Computed values

Formula & System & Theory & Remark & Result \\
\hline
InGaZnO4 (amorphous) & O atom (bonded to 3 In; to 4 In without the defect; 3.77 Å from the defect) at an O vacancy (charge +2; the missing O was bonded to 2 In and 2 Zn; nearest metals Zn at 2.2 Å, In at 2.4 Å, In at 2.4 Å, Ga at 3.0 Å and Zn at 3.5 Å) & LAK on r²SCAN geometries & such values missed their lab check; a learned potential made the glass; includes a lasting rearrangement of the glass; the sign means little, as η is near 1 & electric quadrupole coupling constant C_Q of the O-17 nucleus 3.12 MHz \\
otherwise Cl-passivated Si(001)-2×1 surface & reaction Cl* + H* → HCl(g) (recombinative desorption) at the two atoms of one dimer (Si-Cl and Si-H), lateral cell area of 2.36 nm² & transition-state theory on HSE06-D3(BJ)//r²SCAN+rVV10 & r2SCAN+rVV10 missed its lab check on barriers; the products lie above the transition state; the saddle may be that of another motion & log10 of k in 1/s for the activated step at a temperature of 400 °C -4.8; log10 of k in 1/s for the activated step at a temperature of 600 °C -0.4; log10 of k in 1/s for the activated step at a temperature of 800 °C 2.3; log10 of k in 1/s for the activated step at a temperature of 1000 °C 4.2 \\